We ran hybrid DFT (HSE06) on SbAsTa2O8 (Pnn2) (remark: doubtful: it includes the strain energy of another functional's geometry) and found that its energy of mixing from AsTaO4 and SbTaO4 in the Pnna structure is -3.612 meV/atom.